Calculated properties

DD-PBE0 on HSE06 geometries run on h-boron nitride, C at the B position neighboring Si at the B position, at the measured lattice, charge +1, spin 1/2, about C1 symmetry, nucleus: B with 3 N at 1.41 to 1.51 Å, 2.62 Å from the atom with the most spin finished: isotropic component of the boron-11 hyperfine interaction = -2.34 MHz, dipolar hyperfine coupling T of ¹¹B (A∥ = a_iso + 2T) = -0.61 MHz, CQ(¹¹B) = 3.54 MHz, integrated spin magnetization in the atom's Voronoi volume = 0.004 electrons